Calculated properties

When CuAgCdGeSe2Te2 (P1) (+1% uniaxial strain along [010]) is calculated with SCAN+rVV10 (remark: doubtful: the gap is so narrow that the bands may be crossed or inverted), the computed E_g^dir is 0.018 eV.
When Pb7STe6 (C2/m, No. 12) (+0.5% (001) biaxial strain) is calculated with PBEsol, the computed band gap E_g is 0.53 eV.